Crystal	Space group	Method	ρ [g/cc]	Energy above the convex hull of competing phases [meV atom⁻¹]	Electronic density of states at the Fermi level N(EF) [per eV per atom]
MnAgAl2 intermetallic	P4/mmm	r2SCAN meta-GGA	5.99	25	0.25